{"formula": "CdY2PbO6", "sg": "R3", "xc": "SevenNet-l3i5 (machine-learned potential)", "lowest optical phonon at the zone centre (negative if imaginary) [cm⁻¹]": 86.74}
{"formula": "Nb3Ru4Al", "sg": "I4/mmm", "xc": "SevenNet-0 (machine-learned potential)", "lowest optical phonon at the zone centre (negative if imaginary) [cm⁻¹]": 58.78}
{"formula": "BaSr4Ca", "sg": "P4/mmm", "xc": "WC", "lowest optical phonon at the zone centre (negative if imaginary) [cm⁻¹]": 53.81}
{"formula": "Cu₅Ge", "sg": "Cmmm", "case": "in the unit cell of Cu₅Si", "xc": "GGA-PBEsol", "lowest optical phonon at the zone centre (negative if imaginary) [cm⁻¹]": 145.8}
{"formula": "AgAl₂Zr", "sg": "P4/mmm", "xc": "r²SCAN", "lowest optical phonon at the zone centre (negative if imaginary) [cm⁻¹]": 106.3}
{"formula": "Co2CrSe4", "sg": "P-42m", "case": "on the lattice of Co2CrS4", "xc": "rVV10", "lowest optical phonon at the zone centre (negative if imaginary) [cm⁻¹]": 67.19}
{"formula": "AgLaSe₄Sr₂", "sg": "P2/m", "case": "in the unit cell of NaSr₂LaSe₄", "xc": "r²SCAN", "lowest optical phonon at the zone centre (negative if imaginary) [cm⁻¹]": -34.68, "mean electronic relative permittivity": 5.824, "long-wavelength refractive index (mean over directions)": 2.413}
{"formula": "SiTe₃Tl", "sg": "C2/m", "xc": "r2SCAN+rVV10", "lowest optical phonon at the zone centre (negative if imaginary) [cm⁻¹]": 21.30}
{"formula": "YAlWS6", "sg": "P312", "xc": "GGA-PBEsol", "lowest optical phonon at the zone centre (negative if imaginary) [cm⁻¹]": -68.14}
{"formula": "AuNiYZn", "sg": "R3m", "case": "(0001)-plane biaxial strain: +0.75%", "xc": "GGA-PBEsol", "lowest optical phonon at the zone centre (negative if imaginary) [cm⁻¹]": 88.63}
{"formula": "AgLaF4", "sg": "P4/mmm", "xc": "PET-OMAD-S (machine-learned potential)", "lowest optical phonon at the zone centre (negative if imaginary) [cm⁻¹]": 142.6}
{"formula": "SrMg2Zn2", "sg": "C2/m", "xc": "MACE-MPA-0 (machine-learned potential)", "lowest optical phonon at the zone centre (negative if imaginary) [cm⁻¹]": 74.89}
{"formula": "Y4InAl", "sg": "P-6m2", "xc": "GGA-PBEsol", "lowest optical phonon at the zone centre (negative if imaginary) [cm⁻¹]": 68.03}
{"formula": "IrRbSe₂", "sg": "P3̄m1", "xc": "LDA", "lowest optical phonon at the zone centre (negative if imaginary) [cm⁻¹]": 78.77}
{"formula": "BaMn₂Sn₂", "sg": "I4/mmm", "case": "shear strain of +0.75% between the [100] and [001] directions", "xc": "r²SCAN", "lowest optical phonon at the zone centre (negative if imaginary) [cm⁻¹]": 40.80}
{"formula": "GeS", "sg": "R3̄m", "xc": "LDA", "lowest optical phonon at the zone centre (negative if imaginary) [cm⁻¹]": 89.15}